Calculated properties

crystal & system & method & remark & vacancy hopping barrier through exchange with a neighbouring Ti atom [eV] \\
\hline
a vacancy of Ti in amorphous Ti47N33O20 & mean over sites & PBEsol on r2SCAN geometries & not checked against measurements; a learned potential made the glass; sites were chosen for an easy hop of the host's atom & 1.05 \\
missing Ti atom in amorphous Ru50Ti50 & averaged over the different sites & PBEsol on r2SCAN geometries & not checked against measurements; a learned potential made the glass; only 1 site gave a value; sites were chosen for an easy hop of the host's atom & 0.94 \\
missing Ti atom in amorphous Ti38B25N37 & averaged over the different sites & r²SCAN & not checked against measurements; a learned potential made the glass; sites were chosen for an easy hop of the host's atom & 1.20 \\
missing Ti atom in amorphous Ti42Si8N50 & averaged over the different sites & PBEsol on r2SCAN geometries & not checked against measurements; a learned potential made the glass; other atoms move most in some hops; sites were chosen for an easy hop of the host's atom & 1.04 \\